amorphous InGaZnO4 of low density (5.53 g/cm³), In atom (bonded to 6 O; 3.90 Å from the defect) at an O vacancy (charge +2; the missing O was bonded to 2 Ga and 3 Zn; nearest metals Zn at 2.1 Å, Ga at 2.2 Å, Zn at 2.4 Å, Zn at 2.4 Å and Ga at 2.8 Å) by r²SCAN (remark: such values missed their lab check, which had only other elements; a learned potential made the glass; includes a lasting rearrangement of the glass) => C_Q(¹¹⁵In) -161 MHz, quadrupolar asymmetry parameter η_Q 0.50